Computed values

- CsUAgSe3 (Cmcm), neutral U vacancy, 36-atom cell: PBEsol+SOC (remark: doubtful) near-Fermi-level density of states (DOS, window half-width ≈ 0.4 eV) 0.622 states/eV per atom, net spin magnetization integrated over the cell 4.052 Bohr magnetons, largest atomic spin magnetic moment 1.305 Bohr magnetons, maximum absolute local orbital moment 2.207 Bohr magnetons